formula & space group & theory & V/N [Å³/atom] \\
\hline
KHS & P1, no. 1 & PET-MAD-S 1.6+D3(BJ) (machine-learned potential) & 20.6 \\
TlFrIBr & P2/m, no. 10 & B3PW91 & 50.2 \\
AlMoO$_{4}$ & Cmmm, no. 65 & HSE & 9.7 \\
ZnPb$_{2}$S$_{3}$ & Immm, no. 71 & rVV10+SOC & 23.9 \\